Computed values

At the PBE level, Al3GaPSbAs2 (space group Amm2, orthorhombic) shows a direction-averaged hole mass m_h (harmonic mean) of 0.161 m₀, a Voigt–Reuss–Hill shear modulus of 38.18 GPa, a Young's modulus (Voigt–Reuss–Hill average) of 95.45 GPa, a maximum zone-centre phonon frequency ω_max of the modelled cell of 379.8 cm⁻¹ and an alloy formation enthalpy from the Amm2 parent compounds GaAl3PSb3 and GaAl3PAs3 of 18.31 meV per atom.
At the PW91 level, CdMgCa2Si4O12 (space group C2, monoclinic) shows a direction-averaged hole mass m_h (harmonic mean) of 2.495 m₀.
At the r2SCAN level, AlGa2InO6 (space group Cm, monoclinic) shows a direction-averaged hole mass m_h (harmonic mean) of 2.890 m₀.
According to PBE, Hf2GeN4 (space group Imma, orthorhombic) has a direction-averaged hole mass m_h (harmonic mean) of 0.585 m₀.